{"compound": "(001)-oriented HfTiN2 surface", "space_group": "I4_1/amd", "system": "4.4-Å-thick slab", "method": "DFT (LDA)", "surface energy per unit area [J/m²]": 1.95}
{"compound": "(10-10)-oriented Ba2MgSn6 surface", "space_group": "P-3m1", "system": "6.0-Å-thick slab", "method": "DFT (PBEsol)", "surface energy per unit area [J/m²]": 0.49}
{"compound": "(010)-oriented Au3Cu2In surface", "space_group": "Cmmm", "system": "6.5-Å-thick slab", "method": "DFT (PBEsol)", "surface energy per unit area [J/m²]": 0.88}
{"compound": "(100)-oriented Ca2Pb surface", "space_group": "Pnma", "system": "18.4-Å-thick slab", "method": "vdW-DF2", "remark": "doubtful: it includes the strain energy of another functional's geometry", "surface energy per unit area [J/m²]": 0.49}
{"compound": "Hf3TaNb2C6", "space_group": "C2/m", "system": "(010) surface, 9.6 Å film", "method": "DFT (PBEsol)", "surface energy per unit area [J/m²]": 3.65}
{"compound": "(010)-oriented P4N6O surface", "space_group": "Pnnm", "system": "10.3-Å-thick slab", "method": "DFT (r2SCAN)", "surface energy per unit area [J/m²]": 1.19}
{"compound": "(001)-oriented RhPt2Bi4 surface", "space_group": "C2/m", "system": "12.1-Å-thick slab", "method": "r2SCAN+D3(BJ)-ATM", "remark": "doubtful: it includes the strain energy of another functional's geometry", "surface energy per unit area [J/m²]": 1.22}
{"compound": "CoO", "space_group": "P63mc", "system": "(11-20) surface, 8.6 Å film", "method": "DFT (r2SCAN)", "remark": "not the ground state; doubtful: it includes the strain energy of another functional's geometry", "surface energy per unit area [J/m²]": 0.26}
{"compound": "(010)-oriented Ta2WMo2 surface", "space_group": "Fmm2", "system": "6.8-Å-thick slab", "method": "DFT (PBEsol)", "surface energy per unit area [J/m²]": 3.10}
{"compound": "(100)-oriented YScInN3 surface", "space_group": "P4/nmm", "system": "9.9-Å-thick slab", "method": "DFT (r2SCAN)", "surface energy per unit area [J/m²]": 2.11}
{"compound": "BaIr2Sn2", "space_group": "P4/nmm", "system": "(100) surface, 4.5 Å film", "method": "r2SCAN+D3(BJ)-ATM", "surface energy per unit area [J/m²]": 0.93}
{"compound": "(100)-oriented Ga2BN3 surface", "space_group": "Imm2", "system": "8.8-Å-thick slab", "method": "r2SCAN+rVV10", "remark": "doubtful: it includes the strain energy of another functional's geometry", "surface energy per unit area [J/m²]": 1.79}